First-principles data

Crystal	Space group	System	Functional	Remark	Result
m-HfO2	-	complex formed by carbon on the oxygen site and tin on the hafnium site, O site with 3 Hf ligands, mean bond length 2.08 Å, net spin moment 0 μB when the charge is +2 and 1 μB when it is +1, metastable geometry at charge +2	HISS	one charge is never the lowest (negative U); this method missed its lab check	(2+/+) thermodynamic transition level above the valence band edge 2.80 eV; (2+/+) thermodynamic transition level below the conduction band edge 3.78 eV
wurtzite GaN	P63mc	Zn on Ga's site next to Zn on Ga's site, in its lowest form at each charge	DD-r²SCAN	the pair may not be bound; its two charges lie on unlike sites or axes; not checked against measurements	(−/2−) thermodynamic transition level above the valence band edge 1.44 eV; pressure coefficient of the energy separation from the VBM up to the (-1/-2) level 5 meV/GPa; pressure coefficient of the depth of the (-1/-2) charge transition level below the conduction band edge 32 meV/GPa
diamond cubic Si	-	complex formed by bismuth on a lattice site and a nickel interstitial, μ_tot(q = +1) = 0 μB, μ_tot(q = 0) = 1 μB	HISS	the pair isn't bound at some charges; depends on the cell's size; this method missed its lab check	(+/0) thermodynamic transition level above the valence band edge 1.35 eV; (+/0) thermodynamic transition level below the conduction band edge 0.07 eV
rhombohedral LaAlO3	R-3c	complex formed by magnesium on the aluminum site and nitrogen on the oxygen site, most stable geometry for each charge state	hybrid DFT (HSE06)	not checked against measurements	(4+/3+) thermodynamic transition level above the valence band edge 0.14 eV